Benchmark for potassium Kurrol's salt (KPO3)

### Formation energy
| source | value | notes |
|---|---|---|
| r²SCAN | -2.45 eV/atom | calculated |
| lab | -1246 kJ/mol, or -2.583 eV/atom | formation enthalpy, monoclinic |